Simulation summary

Q: What does r2SCAN-D4//ωB97X-D3(BJ) give for gaseous Ti(NEt2) (name: (diethylamido)titanium) (remark: not checked against measurements; a ground state's spin is unsure)?
A: The adiabatic ionization energy (the cation is rearranged) is 5.60 eV, the vertical electron affinity is 0.32 eV and the adiabatic electron affinity is 0.41 eV.

Q: What does r2SCAN-D4//ωB97X-D3(BJ) give for gaseous BrCN (name: cyanogen bromide)?
A: The adiabatic ionization energy is 11.46 eV.

Task: estimate the CCSD(T)//ωB97X-D3(BJ) result for gaseous GeF2 (name: difluorogermylene) (remark: not checked against measurements).
Answer: adiabatic ionization energy 11.59 eV, vertical electron affinity 0.57 eV, adiabatic electron affinity 0.71 eV and anion vertical detachment energy 0.92 eV

Q: What does r2SCAN-D4//ωB97X-D3(BJ) give for gaseous SiHF2 (name: difluorosilyl radical)?
A: The adiabatic ionization energy is 8.54 eV.

Task: estimate the r2SCAN-D4//ωB97X-D3(BJ) result for gaseous AlEtCl2 (name: dichloro(ethyl)aluminium).
Answer: adiabatic ionization energy 9.24 eV

Q: What does PBE0-D3(BJ)//ωB97X-D3(BJ) give for gaseous WF5(OtBu) (name: (tert-butoxo)pentafluorotungsten) (remark: not checked against measurements; the ion is at best metastable)?
A: The adiabatic ionization energy is 10.30 eV.

Q: What does r2SCAN-D4//ωB97X-D3(BJ) give for gaseous Mo(C4H6)(CO)2 (name: (butadiene)dicarbonylmolybdenum) (remark: not checked against measurements; a ground state's spin is unsure)?
A: The adiabatic ionization energy is 7.21 eV.

Q: What does B2GP-PLYP-D3(BJ)//ωB97X-D3(BJ) give for gaseous GaH2Cl (name: chlorodihydridogallium) (remark: not checked against measurements)?
A: The adiabatic ionization energy is 10.64 eV, the vertical electron affinity is 0.14 eV, the adiabatic electron affinity is 0.66 eV and the anion vertical detachment energy is 1.64 eV.